Calculated properties

crystal  symmetry  theory  remark  mixing enthalpy with respect to Pm3̄m Ag₃In and Pm3̄m Cd₃In [meV/atom]
CdAg₅In₂  I4/mmm, tetragonal  vdW-DF-C09  doubtful: it includes the strain energy of another functional's geometry  -8.283
Cd₃Ag₃In₂  Fmmm, orthorhombic  vdW-DF-C09  doubtful: it includes the strain energy of another functional's geometry  7.351